With r²SCAN+rVV10 with HSE06 band edges, we obtain for the 4H SiC(0001)A/ZrS2(0001) interface a barrier height for holes going from SiC to ZrS2 of -1.52 eV and a barrier height for electrons going from ZrS2 to SiC of -0.05 eV.